{"compound": "O vacancy near the interface of orthorhombic Hf₀.₅Zr₀.₅O₂(100) on amorphous SiO₂", "system": "site bonded to 2 Hf and 1 Zr, 5.7 Å on the orthorhombic Hf₀.₅Zr₀.₅O₂ side of interface 2", "method": "HSE06 hybrid DFT", "remark": "one site in one model; the defect moves or rebonds away from this site; this method missed its lab check", "transition level above valence band of orthorhombic Hf0.5Zr0.5O2 (+2/0) [eV]": 4.58, "transition level below conduction band of orthorhombic Hf0.5Zr0.5O2 (+2/0) [eV]": 0.98, "transition level above valence band of amorphous SiO2 (+2/0) [eV]": 4.95, "transition level below conduction band of amorphous SiO2 (+2/0) [eV]": 2.52}